{"formula": "orthorhombic Co₆PbSn₂Zn₃", "sg": "Immm, orthorhombic", "xc": "DFT-PBEsol", "DOS near EF (about ±0.4 eV) [states/eV per atom]": 0.702, "spin polarization P close to the Fermi level [%]": 5.38, "arithmetic mean of the Voigt and Reuss shear moduli [GPa]": 36.54, "Hill Young's modulus EH [GPa]": 102.2, "max. Γ phonon freq. (computed cell) [cm^-1]": 244.7, "largest on-site spin moment [μ_B]": 0.273}
{"formula": "orthorhombic Co₄GeIn₃", "sg": "Pmmm, orthorhombic", "xc": "rVV10", "DOS near EF (about ±0.4 eV) [states/eV per atom]": 0.654, "spin polarization P close to the Fermi level [%]": -7.27, "largest on-site spin moment [μ_B]": 0.758}
{"formula": "rhombohedral FeInRh₂", "sg": "R-3m, rhombohedral", "case": "(0001) biaxial strain, ε = +2%", "xc": "DFT (r2SCAN)", "remark": "not the ground state", "DOS near EF (about ±0.4 eV) [states/eV per atom]": 0.608, "max. Γ phonon freq. (computed cell) [cm^-1]": 211.8, "largest on-site spin moment [μ_B]": 3.574, "energy difference ΔE with respect to the unstrained lattice [meV/atom]": 12.14, "mean in-plane stress (negative in compression) [GPa]": 6.354}
{"formula": "tetragonal Cu₂InMgZr₈", "sg": "I4/mmm, tetragonal", "xc": "HISS", "DOS near EF (about ±0.4 eV) [states/eV per atom]": 0.562}
{"formula": "monoclinic PSe₂Ti₂", "sg": "C2/m, monoclinic", "xc": "DFT-PBEsol", "DOS near EF (about ±0.4 eV) [states/eV per atom]": 0.394}
{"formula": "MoB2", "sg": "P63/mmc", "case": "on the lattice of CrB2", "xc": "DFT (r2SCAN)", "DOS near EF (about ±0.4 eV) [states/eV per atom]": 0.195}
{"formula": "Ta2Mn2IrRh3", "sg": "Fmmm", "xc": "hybrid DFT (HSE06)", "remark": "doubtful: it relaxed to a cell whose proportions differ from the given one's by over 8%", "DOS near EF (about ±0.4 eV) [states/eV per atom]": 0.329, "spin polarization P close to the Fermi level [%]": -66.14, "max. Γ phonon freq. (computed cell) [cm^-1]": 259.2, "largest on-site spin moment [μ_B]": 4.148, "ΔE_mix vs. P4/mmm TaMnIr₂ and P4/mmm TaMnRh₂ [meV/atom]": -7.428}
{"formula": "Hf2Sb", "sg": "Fmmm", "xc": "optPBE-vdW", "DOS near EF (about ±0.4 eV) [states/eV per atom]": 0.686}
{"formula": "monoclinic Ba₆CoGe₃Ni₂", "sg": "Cm, monoclinic", "xc": "DFT (LDA)", "DOS near EF (about ±0.4 eV) [states/eV per atom]": 0.959}
{"formula": "monoclinic Ca₄NiPdRh₂Zn₂", "sg": "Cm, monoclinic", "xc": "SOGGA11", "DOS near EF (about ±0.4 eV) [states/eV per atom]": 0.570, "ΔE_mix vs. Imm2 Ca₂RhPdZn and Imm2 Ca₂RhNiZn [meV/atom]": 0.514}
{"formula": "trigonal PtSTe", "sg": "P3m1, trigonal", "xc": "rev-vdW-DF2", "DOS near EF (about ±0.4 eV) [states/eV per atom]": 0.307, "max. Γ phonon freq. (computed cell) [cm^-1]": 273.4}
{"formula": "monoclinic Au₂Ga₂LaSc", "sg": "C2/m, monoclinic", "xc": "BLYP", "DOS near EF (about ±0.4 eV) [states/eV per atom]": 0.605}
{"formula": "Sc2AsSe", "sg": "C2/m", "xc": "DFT (r2SCAN)", "DOS near EF (about ±0.4 eV) [states/eV per atom]": 0.413}
{"formula": "monoclinic Au₄CaSrY₂Zn₄", "sg": "C2/m, monoclinic", "xc": "DFT (r2SCAN)", "remark": "doubtful: the average over energy may be far from the value at the Fermi level itself, and can even change the other way", "DOS near EF (about ±0.4 eV) [states/eV per atom]": 0.582}
{"formula": "AlB2-type B₂Sc", "xc": "DFT (r2SCAN)", "DOS near EF (about ±0.4 eV) [states/eV per atom]": 0.273, "polarization-averaged intraband plasma energy [eV]": 5.569, "in-plane Drude plasma frequency [eV]": 5.697, "ωp ∥ c [eV]": 5.303, "directionally averaged resistivity–mean free path product [10⁻¹⁶ Ω m²]": 10.63, "basal-plane resistivity scaling figure of merit (ρ0λ) [10⁻¹⁶ Ω m²]": 9.987}
{"formula": "CrRh4CuGa2", "sg": "P4/mmm", "case": "at 10 GPa", "xc": "r2SCAN+rVV10", "DOS near EF (about ±0.4 eV) [states/eV per atom]": 0.448, "largest on-site spin moment [μ_B]": 2.568}
{"formula": "Al8N5P3", "sg": "P3m1", "case": "on the lattice of Ga8N5P3", "xc": "LAK", "DOS near EF (about ±0.4 eV) [states/eV per atom]": 0.021}
{"formula": "monoclinic AsLa₆P₃Se₂", "sg": "C2, monoclinic", "case": "(100) biaxial strain, ε = +0.8%", "xc": "rev-vdW-DF2", "DOS near EF (about ±0.4 eV) [states/eV per atom]": 0.364}
{"formula": "tetragonal Co₂CuNi₃", "sg": "P4/mmm, tetragonal", "xc": "DFT-PBEsol", "DOS near EF (about ±0.4 eV) [states/eV per atom]": 1.030, "spin polarization P close to the Fermi level [%]": -61.47, "largest on-site spin moment [μ_B]": 1.713}
{"formula": "monoclinic CdIn₂Y", "sg": "C2/m, monoclinic", "xc": "HSEsol+SOC", "DOS near EF (about ±0.4 eV) [states/eV per atom]": 0.298}
{"formula": "monoclinic AgCd₃Pt₆", "sg": "Pm, monoclinic", "xc": "WC", "DOS near EF (about ±0.4 eV) [states/eV per atom]": 0.548}
{"formula": "CoRhSi4", "sg": "I422", "xc": "DFT (r2SCAN)", "DOS near EF (about ±0.4 eV) [states/eV per atom]": 0.323, "max. Γ phonon freq. (computed cell) [cm^-1]": 424.8, "ΔE_mix vs. I4/mcm CoSi₂ and I4/mcm RhSi₂ [meV/atom]": 45.72}
{"formula": "GaBNSb", "sg": "Cm", "xc": "r2SCAN+D4", "DOS near EF (about ±0.4 eV) [states/eV per atom]": 0.119}
{"formula": "triclinic MoS₃SeV", "sg": "P1, triclinic", "xc": "r2SCAN+D3(BJ)", "DOS near EF (about ±0.4 eV) [states/eV per atom]": 0.525, "max. Γ phonon freq. (computed cell) [cm^-1]": 418.3}